First-principles data

According to r2SCAN, tetragonal Cr2Rh2N [#123] has a bulk modulus B of 207 GPa.

According to r²SCAN+rVV10, rhombohedral Hf4PdC3 [#166] has a bulk modulus B of 205 GPa.

At the r²SCAN+rVV10 level, monoclinic calcium orthotellurate [#14] shows a bulk modulus B of 130 GPa.

At the r²SCAN+U level, FeAlTiO5 [Cmc21] shows a bulk modulus B of 196 GPa.